Computed values

Within r2SCAN+rVV10, the etch step (*Si)2SiF2 → the surface without it + SiF2(g) (SiF2 leaving; once the site has reacted with 1 HF) on mono-H-terminated Si(111), one H per top-layer Si (in-plane supercell area: 1.15 nm2) is found to have a ZPVE correction to the reaction energy to the isolated products of -0.12 eV.